Computed values

trigonal Ga$_{2}$PdY$_{3}$Mg$_{3}$ (space group P31m), Y-site Ca, 1 of 9 replaced / r²SCAN / N(E) within ~0.4 eV of E$_{F}$: 0.694 states/eV per atom
cubic Mo$_{3}$Ti (space group Fm$\bar{3}$m) / AM05 / N(E) within ~0.4 eV of E$_{F}$: 0.790 states/eV per atom / enthalpy of mixing ΔH$_{mix}$ with respect to pure Im$\bar{3}$m molybdenum and Im$\bar{3}$m titanium: -140.7 meV per atom
monoclinic Ni$_{7}$Ir$_{3}$ (space group C2/m), neutral vacant Ni site (site 2 of 4), 30 atoms/cell / r²SCAN / N(E) within ~0.4 eV of E$_{F}$: 1.593 states/eV per atom
hexagonal BaSi$_{2}$ (space group P6/mmm) / GGA-PBEsol / N(E) within ~0.4 eV of E$_{F}$: 0.537 states/eV per atom
tetragonal BiCu$_{2}$Pd$_{9}$ (space group P4/mmm) / rev-vdW-DF2 / N(E) within ~0.4 eV of E$_{F}$: 0.850 states/eV per atom
rhombohedral InPd$_{3}$Mg$_{3}$ (space group R$\bar{3}$m) / LDA / N(E) within ~0.4 eV of E$_{F}$: 0.348 states/eV per atom
rhombohedral TiHf$_{5}$N$_{6}$ (space group R32), Hf-site Pb (site 1 of 2), 1 of 20 replaced / r²SCAN / N(E) within ~0.4 eV of E$_{F}$: 0.273 states/eV per atom
Pd3NiSe6 (space group R3) / HSE12s (remark: doubtful) / N(E) within ~0.4 eV of E$_{F}$: 0.350 states/eV per atom
monoclinic Ta$_{5}$Zr$_{3}$C$_{8}$ (space group Cm), neutral O in an interstitial position, 48 atoms/cell / r²SCAN / N(E) within ~0.4 eV of E$_{F}$: 0.256 states/eV per atom
K2TaRuO6 (space group Fm-3m) / TM (remark: not the ground state) / N(E) within ~0.4 eV of E$_{F}$: 0.358 states/eV per atom / spin polarization near E$_{F}$: 21.20 % / largest atomic spin magnetic moment: 0.988 Bohr magnetons
ZnCdGePbAs4 (space group C2) / r²SCAN / N(E) within ~0.4 eV of E$_{F}$: 0.147 states/eV per atom / alloy formation enthalpy from the I$\bar{4}$2m parent compounds Zn$_{2}$GePbAs$_{4}$ and Cd$_{2}$GePbAs$_{4}$: 1.695 meV per atom
rhombohedral Ag$_{2}$PdMg$_{4}$ (space group R$\bar{3}$m), Ag-site Pt, 1 of 8 replaced / HSEsol / N(E) within ~0.4 eV of E$_{F}$: 0.290 states/eV per atom
InBi4Se7 (space group P-3m1), neutral Se vacancy (site 2 of 4), 36-atom cell / r²SCAN+SOC / N(E) within ~0.4 eV of E$_{F}$: 0.230 states/eV per atom
MgIrCuAl (space group F-43m), Pd substituting for Ir, 1 in 8 / GGA-PBEsol (remark: doubtful) / N(E) within ~0.4 eV of E$_{F}$: 0.371 states/eV per atom
trigonal LaCa$_{2}$Se$_{3}$ (space group P$\bar{3}$m1) / r²SCAN / N(E) within ~0.4 eV of E$_{F}$: 0.292 states/eV per atom
monoclinic Ta$_{2}$Hf$_{2}$TeS$_{3}$Se$_{4}$ (space group Cm) / rev-vdW-DF2 / N(E) within ~0.4 eV of E$_{F}$: 0.397 states/eV per atom / alloy formation enthalpy from the P2/m parent compounds HfTaS$_{2}$Se$_{2}$ and HfTaTe$_{2}$Se$_{2}$: 5.701 meV per atom